First-principles data

## neutral B atom interacting with a neutral Pd atom in vacuum, lowest state found, repulsive part of V(R), classical collision of moving Pd with stationary B, lab-frame projectile energy
scalar-relativistic r2SCAN results
remark: not checked against measurements
nuclear stopping cross-section Sn(E) at E = 1084 eV: 413 eV Å²
nuclear stopping cross-section Sn(E) at E = 3253 eV: 744 eV Å²
nuclear stopping cross-section Sn(E) at E = 10845 eV: 1140 eV Å²
nuclear stopping cross-section Sn(E) at E = 32534 eV: 1480 eV Å²

## neutral Si atom interacting with a neutral Kr atom in vacuum, lowest state found, repulsive part of V(R), classical collision of moving Kr with stationary Si, lab-frame projectile energy
scalar-relativistic r2SCAN results
remark: not checked against measurements
nuclear stopping cross-section Sn(E) at E = 398 eV: 584 eV Å²
nuclear stopping cross-section Sn(E) at E = 1195 eV: 969 eV Å²
nuclear stopping cross-section Sn(E) at E = 3984 eV: 1560 eV Å²
nuclear stopping cross-section Sn(E) at E = 11951 eV: 2160 eV Å²

## neutral V atom interacting with a neutral Ag atom in vacuum, lowest state found, repulsive part of V(R), classical collision of moving Ag with stationary V, lab-frame projectile energy
scalar-relativistic r2SCAN results
remark: not checked against measurements
nuclear stopping cross-section Sn(E) at E = 312 eV: 547 eV Å²
nuclear stopping cross-section Sn(E) at E = 935 eV: 1020 eV Å²
nuclear stopping cross-section Sn(E) at E = 3117 eV: 1880 eV Å²
nuclear stopping cross-section Sn(E) at E = 9352 eV: 2940 eV Å²

## an isolated pair of neutral Br and Ta atoms, lowest electronic state found, classical scattering by the repulsive part of the potential, Ta striking Br at rest, by laboratory energy
scalar-relativistic r2SCAN results
remark: not checked against measurements
nuclear stopping cross-section Sn(E) at E = 326 eV: 680 eV Å²
nuclear stopping cross-section Sn(E) at E = 979 eV: 1300 eV Å²
nuclear stopping cross-section Sn(E) at E = 3265 eV: 2420 eV Å²
nuclear stopping cross-section Sn(E) at E = 9794 eV: 4060 eV Å²

## neutral Rb atom interacting with a neutral Cs atom in vacuum, lowest state found, repulsive part of V(R), classical collision of moving Cs with stationary Rb, lab-frame projectile energy
scalar-relativistic r2SCAN results
remark: not checked against measurements
nuclear stopping cross-section Sn(E) at E = 256 eV: 757 eV Å²
nuclear stopping cross-section Sn(E) at E = 767 eV: 1330 eV Å²
nuclear stopping cross-section Sn(E) at E = 2555 eV: 2310 eV Å²
nuclear stopping cross-section Sn(E) at E = 7665 eV: 3640 eV Å²

## neutral Mg atom interacting with a neutral Pb atom in vacuum, lowest state found, repulsive part of V(R), classical collision of moving Mg with stationary Pb, lab-frame projectile energy
scalar-relativistic r2SCAN results
remark: not checked against measurements
nuclear stopping cross-section Sn(E) at E = 112 eV: 86.7 eV Å²
nuclear stopping cross-section Sn(E) at E = 335 eV: 158 eV Å²
nuclear stopping cross-section Sn(E) at E = 1117 eV: 269 eV Å²
nuclear stopping cross-section Sn(E) at E = 3352 eV: 401 eV Å²

## neutral Cd atom interacting with a neutral Xe atom in vacuum, lowest state found, repulsive part of V(R), classical collision of moving Cd with stationary Xe, lab-frame projectile energy
scalar-relativistic r2SCAN results
remark: not checked against measurements
nuclear stopping cross-section Sn(E) at E = 186 eV: 525 eV Å²
nuclear stopping cross-section Sn(E) at E = 557 eV: 1010 eV Å²
nuclear stopping cross-section Sn(E) at E = 1856 eV: 1920 eV Å²
nuclear stopping cross-section Sn(E) at E = 5569 eV: 3090 eV Å²

## an isolated pair of neutral Rh and Hf atoms, lowest electronic state found, classical scattering by the repulsive part of the potential, Rh striking Hf at rest, by laboratory energy
scalar-relativistic r2SCAN results
remark: not checked against measurements
nuclear stopping cross-section Sn(E) at E = 158 eV: 340 eV Å²
nuclear stopping cross-section Sn(E) at E = 473 eV: 697 eV Å²
nuclear stopping cross-section Sn(E) at E = 1577 eV: 1400 eV Å²
nuclear stopping cross-section Sn(E) at E = 4730 eV: 2380 eV Å²